a-SiO2 with 4.1 surface OH sites per nm², etch step (*O)SiF3 + CH3F(g) → *OCH3 + SiF4(g) (CH3F breaking the last Si-O back bond; once the site has reacted with 2 HF), reacting Si initially has nearest neighbors F at 1.56, 1.57 and 1.57 Å and O at 1.60 Å and loses its bond to the one at 1.60 Å, 1.45 nm² cell by HSE06-D3(BJ)//r2SCAN+rVV10 with a ωB97M-V cluster correction (remark: not checked against measurements; a better way to the gas may need less; one patch of a glass that a learned potential made; one site of one small amorphous model; the surface is metastable, as it has a lower form) → desorption energy E_des of the volatile product 0.33 eV
Si(001)-2x1:Cl, reaction GeH4(g) + Cl* → GeH3* + HCl(g) (exchange with a surface group; the two bonds swap partners) at a surface Ge atom next to Ge, 2.36 nm² slab cell by rev-vdW-DF2//r2SCAN+rVV10 (remark: not checked against measurements; includes a rearrangement after desorption) → desorption energy E_des (gaseous product) -0.18 eV
β-phase Si3N4(0001) with surface group densities of 6.0 nm⁻² (NH2) and 6.0 nm⁻² (NH), reaction N-H* + MoCl5 → N-MoCl4* + HCl (first ligand exchange), 1.50 nm² slab cell by RPBE//r2SCAN+rVV10 (remark: not checked against measurements; includes a rearrangement after desorption; other bonds change too) → desorption energy E_des (gaseous product) -1.35 eV
Cl-passivated Si(001)-(2×1) with rebonded SB step edges, reaction H2(g) + Cl* → H* + HCl(g) (exchange with a surface group; the two bonds swap partners) at a surface Si atom that is rebonded to a step, 4.73 nm² slab cell by ωB97M-V//r2SCAN+rVV10 with a CCSD(T) cluster correction (remark: not checked against measurements; includes a rearrangement after desorption) → desorption energy E_des (gaseous product) -0.03 eV
uncovered amorphous HfO2 surface, etch step *OH + *OH → *O + H2O(g) (H2O forming from OH and a neighbouring OH; once the site has reacted with 2 HF), lateral cell area of 1.19 nm² by RPBE//r2SCAN+rVV10 (remark: not checked against measurements; a better way to the gas may need less; one patch of a glass that a learned potential made) → desorption energy of the product molecule 0.53 eV
hydroxylated α-Al2O3(0001), with 15.3 bridging OH per nm², reaction O-H* + RuCp2 → O-Ru(C5H5)* + CpH (first ligand exchange), 1.37 nm² cell by RPBE//r2SCAN+rVV10 (remark: not checked against measurements; includes a rearrangement after desorption) → desorption energy E_des (gaseous product) -1.79 eV